{"compound": "the reaction Pt(cyclo[C(CH2)CHCHCHCH])* → Pt* + cyclo[C(CH2)CHCHCHCH]* on Si-terminated PtSi(011) (axes b < a < c)", "method": "RPBE//rev-vdW-DF2", "remark": "the saddle has no imaginary mode on a rigid slab; the top lies below the separated reactants or products", "activation barrier from the adsorbed reactant [eV]": 0.32}
{"compound": "2H-molybdenum disulfide", "space_group": "#194", "system": "nearest-neighbor Cl_{S}–H_{i} pair, 2H polytype, at the measured lattice, charge 0, Cs symmetry, local vibrational mode: the highest of 5, mainly a stretch of Mo-H", "method": "r2SCAN", "isotope shift of the harmonic wavenumber (D in place of the defect's H) [cm-1]": -617.6, "harmonic H/D wavenumber ratio (D in place of the defect's H)": 1.407}
{"compound": "substitutional molybdenum on an tantalum site in a-Ir45Ta55", "system": "mean over sites", "method": "r2SCAN", "remark": "not checked against measurements; a learned potential made the glass; only 2 sites gave a value; sites were chosen for an easy hop of the host's atom", "binding energy to a neighbouring Ta vacancy (positive if they attract) [eV]": -0.49, "barrier to hop into a neighbouring Ta vacancy [eV]": 0.93}
{"compound": "Ru(CH2CHCHCH2)(PhEt) adsorbed on Ru(10-15)", "system": "PhEt: ethylbenzene", "method": "rev-vdW-DF2", "shortest bond from adsorbate Ru to surface Ru [Å]": 2.64, "shortest bond from adsorbate C to surface Ru [Å]": 2.13, "shortest bond from adsorbate H to surface Ru [Å]": 2.00, "longest C-C bond length within the adsorbate [Å]": 1.54, "longest Ru-C bond length within the adsorbate [Å]": 2.28}